DFT results

Crystal & Space group & Theory & Result & measured \\
\hline
LuAlWO6 & P312 & HSE06 & magnetic moment 0.00 μB per atom & - \\
MgSO4 & I41/amd, No. 141 & HSE06 & calculated least direct gap 7.95 eV; density 3.23 g/cm³; energy above competing phases 85 meV/atom & MgSO4 (orthorhombic, Cmcm): density 2.96 g/cm³ \\